{"formula": "SrInSn", "sg": "Pnma", "xc": "PBE+D3(BJ)", "volume [Å³/atom]": 30.2}